Computed values

Calculations on GeCl [R-3m] with r2SCAN yield a total magnetic moment per atom of 0.00 μB per atom.

Calculations on orthorhombic Pd$_3$Pt$_4$ [Immm, #71] with r2SCAN (remark: the magnetic order is undecided) yield a total magnetic moment per atom of 0.38 μB per atom.

Calculations on rhombohedral Zn$_7$NiHf$_8$F$_{48}$ [R$\bar{3}$, #148] with PBE0 (remark: the magnetic order is undecided) yield a total magnetic moment per atom of 0.03 μB per atom.

With HSE06, we obtain for α-Ga4GeO8 [C2/m] a total magnetic moment per atom of 0.00 μB per atom.